Calculated properties

monoclinic C₆H₈Cl₂N₂Ni (space group P2/c) by rVV10 => bulk elastic modulus 18 GPa
TaTe2 (space group R3m), at 6 GPa by BEEF-vdW => bulk elastic modulus 68 GPa